DFT results

## LaPd2Au (Pmma, no. 51)
DFT (r2SCAN) results
color coordinate L*: 76
CIELAB red-green coordinate a*: 2
CIE 1976 b* coordinate: 4
CIELAB chroma C*: 4